Simulation summary

Mn3Ru (Pm-3m) | LAK (remark: doubtful) | calculated E_gap 0.0 eV
trigonal Hf₄ZrS₉Te (P3m1, trigonal) | optB88-vdW | atomic volume 23 Å³ per atom
tetragonal Ti₂ZrNi (P4/mmm, tetragonal) | DFT-r2SCAN | ρλ perpendicular to the c-axis 11.58 10⁻¹⁶ Ω m² | ρλ along the c-axis 12.80 10⁻¹⁶ Ω m²
Mg3Zn3S4Se2 (P4mm) | PET-OMat-S (machine-learned potential) | atomic volume 18 Å³ per atom